Q: What does r²SCAN+rVV10 give for Sr5Bi2Te2S6 (P-3m1)?
A: The formation enthalpy is -1.76 eV per atom.

Task: estimate the r2SCAN result for rhombohedral SnIn₁₅O₂₄ (R3̄).
Answer: formation enthalpy -1.84 eV per atom

Task: estimate the r²SCAN+rVV10 result for rhombohedral TiSc₃O₆ (R3̄).
Answer: formation enthalpy -3.71 eV per atom

Q: What does r2SCAN give for orthorhombic Ir₃Li₅ (Fmmm)?
A: The formation enthalpy is -0.15 eV per atom.

As measured, CuMg2 (Fddd) has a formation enthalpy of -29.5 kJ/mol (orthorhombic, 298 K).
Task: estimate the r2SCAN result for orthorhombic CuMg₂ (Fddd).
Answer: formation enthalpy -0.10 eV per atom

Task: estimate the HSE06 result for hexagonal Be₂ZnBaO₄ (P6̄2c).
Answer: formation enthalpy -2.45 eV per atom

Task: estimate the r2SCAN result for Ba2Mg(BO3)2 (R-3m).
Answer: formation enthalpy -3.02 eV per atom

Q: What does B3LYP give for monoclinic Ta₁₆MgBa₇O₄₈ (Cm)?
A: The formation enthalpy is -3.28 eV per atom.

Task: estimate the r²SCAN+rVV10 result for monoclinic PrSeBr (P2₁/c).
Answer: formation enthalpy -2.19 eV per atom

Q: What does r2SCAN give for monoclinic Zr₅Se₂S₄ (C2/m)?
A: The formation enthalpy is -1.67 eV per atom.

In the lab, ZnSiAs2 (I-42d) shows a formation enthalpy of -92.9 kJ/mol.
Q: What does HSE06+D3 give for chalcopyrite ZnSiAs₂?
A: The formation enthalpy is -0.24 eV per atom.

Task: estimate the r2SCAN result for orthorhombic TiZr (Pmma).
Answer: formation enthalpy 0.05 eV per atom